{"formula": "amorphous InGaZnO4 (cooled at 270 K/ps)", "case": "Zn atom (bonded to 5 O; 3.46 Å from the defect) at an O vacancy holding one H (charge +1; as H on metal; the missing O was bonded to 2 In and 2 Zn; nearest metals Zn at 2.0 Å, Zn at 2.0 Å, In at 2.1 Å, Zn at 3.2 Å and Ga at 3.3 Å)", "xc": "HSE06 on r2SCAN geometries", "remark": "such values missed their lab check; a learned potential made the glass; includes a lasting rearrangement of the glass", "QCC C_Q for Zn-67 [MHz]": -16.5}
{"formula": "NH3 on the bare copper (111) surface", "case": "molecularly adsorbed at 1.14 per nm²", "xc": "rev-vdW-DF2", "shortest bond from adsorbate N to surface Cu [Å]": 2.10}
{"formula": "polar orthorhombic ZrO2 (space group 29) with a cation-site Ce fraction of 6.25%", "case": "film orientation (111), biaxial strain -3%, alloy model: one Zr30Ce2O64 SQS, domain state: single, tensor axes: 1 = long axis, 3 = P direction from the fluorite reference", "xc": "DFT-LDA", "remark": "not checked against measurements", "stiffness tensor element c44 [GPa]": 82, "stiffness tensor element c55 [GPa]": 92, "stiffness tensor element c66 [GPa]": 130}
{"formula": "rhodium aluminide (RhAl)", "sg": "#221", "case": "interstitial O, most stable position, O coordination: 2 Al, O source: O2(g)", "xc": "r²SCAN", "remark": "not checked against measurements", "dissolution energy neglecting zero-point vibrations [eV]": 0.31, "E_sol (with ZPE) [eV]": 0.34}
{"formula": "α-quartz silicon(IV) oxide", "sg": "#154", "case": "vacant Si site neighboring interstitial H, charge 0, spin 1/2, about C1 symmetry, nucleus: O with 1 O at 1.33 Å and 1 Si at 1.71 Å, part of the defect, 1.33 Å from the atom with the most spin", "xc": "HSE", "p-orbital spin population in the atom's PAW sphere [electrons]": 0.207}
{"formula": "a-InGaZnO (In:Ga:Zn = 2:1:1)", "case": "O atom (neighbours Ga at 1.80 Å (which has 4 O), Ga at 1.81 Å (4 O), In at 2.60 Å (6 O)), pristine, quenched model 2", "xc": "HSE06 ΔSCF on r2SCAN geometries", "remark": "not checked against measurements; a learned potential made the glass", "ΔBE(O 1s) relative to the O mean in the defect-free film [eV]": 0.07}
{"formula": "solution-phase exchange [TaF4(OH)2]⁻ + HF ⇄ [TaF5(OH)]⁻ + H2O (solvent: water)", "xc": "ωB97M-V/SMD//B3LYP-D4 with 12 explicit outer waters plus a DLPNO-CCSD(T) correction found without them", "remark": "not checked against measurements, and ωB97M-V/SMD's mean absolute error on binding constants is 1.8 log units", "log K at 25 °C": 3.4}
{"formula": "amorphous Si3N4 with surface densities of 4.3 NH2 and 4.3 NH per nm²", "case": "reaction Mo(CO)6 → Mo(CO)5* + CO at a full inhibitor layer of butyltrihydroxysilane (bound by Si(nBu)(OH)3 + NH2* → SiC4H11O3* + NH3; 3.4 per nm²), in-plane cell area 1.16 nm²", "xc": "optB88-vdW//r2SCAN+rVV10", "remark": "not checked against measurements; from a constrained structure, not a true saddle; its edge-sharing tetrahedra may be unusually reactive; one patch of a glass that a learned potential made; the slab has a lower form", "ΔETS (vs. separated reactants) [eV]": 3.65, "reaction barrier from the adsorbed state [eV]": 4.35, "shift of the transition-state energy by the inhibitor, inhibited less uninhibited surface, each at its best site [eV]": 3.23}
{"formula": "SrIr2B2", "sg": "Fddd", "case": "r2SCAN structure, axes a < b < c", "xc": "r2SCAN with spin–orbit coupling + Boltzmann transport with a constant mean free path", "remark": "the same calculation in r2SCAN missed its lab check; the mean Hall coefficient's sign depends on the scattering that is assumed; so anisotropic that a polycrystal's value can lie far from the mean", "ordinary RH (B ∥ a, B → 0, 295 K) [×10⁻¹⁰ m³/C]": 26.5, "ordinary Hall effect (OHE) coefficient in a weak b-axis magnetic field at 295 K (negative for electrons) [×10⁻¹⁰ m³/C]": 7.72, "ordinary Hall resistivity per unit field ρH/B at 295 K for weak B along c (negative for electron-like conduction) [×10⁻¹⁰ m³/C]": -9.95, "direction-averaged ordinary low-field Hall coefficient RH at 295 K (negative for electrons) [×10⁻¹⁰ m³/C]": 8.08}
{"formula": "polar orthorhombic (Pca21) ZrO2 with La on 6.25% of the cation sites and H on 3.12% of the anion sites", "case": "stress-free, one quasi-random Zr30La2O62H2 cell", "xc": "r2SCAN+rVV10", "mean net Bader charge of La [e]": 2.13, "mean net Bader charge of Zr [e]": 2.68, "mean net Bader charge of O [e]": -1.35, "mean net Bader charge of H [e]": -0.62}
{"formula": "SiHN(CH3)2* → N(CH3)2* + SiH* on Si-terminated NbSi2(10-12)", "xc": "optB88-vdW//rev-vdW-DF2", "remark": "not checked against measurements", "ΔE of reaction with adsorbates at infinite separation [eV]": -0.43}
{"formula": "4H-SiC", "sg": "P63mc", "case": "B on C's site next to interstitial F, 4H polytype, charge 0, Cs symmetry, local vibrational mode: the highest of 2, shared by the defect's B and F", "xc": "RPBE at r2SCAN's lattice", "remark": "may lie within the host's longitudinal optical band", "harmonic vibrational wavenumber [cm^-1]": 983}
{"formula": "gaseous SeBr⁺", "case": "triplet, cation of: selenium monobromide", "xc": "B2GP-PLYP-D3(BJ)//ωB97X-D3(BJ)", "remark": "the singlet is spin-contaminated, so the true gap is probably about twice this", "triplet-to-singlet electronic energy change [eV]": 0.32}
{"formula": "Hf(NH2)Cl3* → Hf(HCl)(NH)Cl2* on Hf/N-terminated HfN(100)", "xc": "harmonic transition-state theory on r2SCAN+rVV10//rev-vdW-DF2", "remark": "the same calculation in rev-vdW-DF2 missed its lab check on barriers; the program warned about an electronic state", "log10 of the forward rate coefficient in s⁻¹ at 200 °C": -18.1, "log10 of the forward rate coefficient in s⁻¹ at 300 °C": -12.4, "log10 of the forward rate coefficient in s⁻¹ at 400 °C": -8.3, "300 °C reverse rate constant, log10(k/s⁻¹)": 12.1}
{"formula": "an adatom of Cu on free-standing monolayer phosphorene", "xc": "rev-vdW-DF2", "remark": "not checked against measurements", "uncharged-defect formation energy (μ_Cu from bulk fcc Cu) [eV]": 1.31}
{"formula": "gas-phase dissociative ionization e⁻ + In(MeCp)Me → InMe⁺ + MeCp + 2 e⁻", "xc": "B2GP-PLYP-D3(BJ)//ωB97X-D3(BJ)", "remark": "not checked against measurements", "0 K thermochemical threshold energy [eV]": 8.51}